DFT-r2SCAN predicts that HfZrN2 (R-3m, No. 166) has an enthalpy of formation of -1.92 eV/atom.

r2SCAN+rVV10 predicts that MgCd4S5 (I-4) has an enthalpy of formation of -0.96 eV/atom.